Computed values

When the magnesium cobalt silicide MgCo6Si6 in P6/mmm is calculated with r²SCAN, the dissimilarity of the filled cobalt d states to those of palladium is 0.30 eV.